NbK3Se2Te2(110) (space group Fmm2, no. 42) (12.1 Å thick) was studied in PBEsol, where its electron affinity equals 3.76 eV.

AlCu2BS4(100) (space group I-4, no. 82) (10.1 Å thick) was studied in MS1, where its electron affinity equals 4.50 eV.

Within r2SCAN, chalcopyrite ZnGeN2(110) (4.8 Å thick) is found to have an electron affinity of 4.32 eV.

The (11-20) surface of CsRbY2Se4 (space group P-6m2) (4.2 Å film) was studied in mBEEF, where its electron affinity equals 2.18 eV.

Hg2CdMgTe4(11-20) (space group R3m, no. 160) (11.5 Å thick) was studied in WC, where its electron affinity equals 3.95 eV.

Within HISS, Ac2S2Te(11-20) (space group P-3m1, no. 164) (4.8 Å thick) is found to have an electron affinity of 2.32 eV.

A (001)-cut slab of NdTeCl (~8 Å thick) was studied in HSE06 (remark: doubtful: this k-mesh is coarse for a metal), where its electron affinity equals 4.62 eV.

Within HSE06, the (110) surface of ZnMoO4 (space group P2/c) (10.8 Å film) is found to have an electron affinity of 5.25 eV.

Bi2HgCaBa(110) (space group Cmc2_1, no. 36) (9.4 Å thick) was studied in MS-PBEl, where its electron affinity equals 3.29 eV.

Within HSE06, the (010) surface of Ga2NP (space group Cm) (8.8 Å film) is found to have an electron affinity of 3.94 eV.

Within PBEsol, SnRbCl2I(110) (space group P2_1/m, no. 11) (9.2 Å thick) is found to have an electron affinity of 3.06 eV.

Within r2SCAN+D3(BJ)-ATM, S substituting for Se (3-fold site) in a sheet of As2Se3 (1 in 27) is found to have an electron affinity of 4.50 eV.

TlLuPo2(11-20) (space group R-3m, no. 166) (4.4 Å thick) was studied in PBEsol, where its electron affinity equals 3.56 eV.

Within PBEsol, RbFr4Br5(100) (space group Immm, no. 71) (10.2 Å thick) is found to have an electron affinity of 1.75 eV.

Within HSE06, PbPo(110) (space group Fm-3m, no. 225) (9.3 Å thick) is found to have an electron affinity of 3.87 eV.

A two-dimensional (2D) nanosheet of GeP (space group R3m, no. 160) (4L) was studied in PBEsol (remark: doubtful), where its electron affinity equals 4.78 eV.